Calculated properties

Task: estimate the SevenNet-0 (machine-learned potential) result for a neutral antimony vacancy (V$_{Sb}$) (8-fold site) in CaMnSb$_{2}$ in P4/nmm (32-atom cell, from the pure elements) (remark: not the ground state).
Answer: formation energy 0.6 eV

Task: estimate the SCAN+rVV10 result for a neutral Ga vacancy (next to 1 As and 3 Sb) in Ga4AlAs2Sb3 in Cm (30-atom cell, from the pure elements) (remark: doubtful: it includes the strain energy of another functional's geometry).
Answer: formation energy 2.5 eV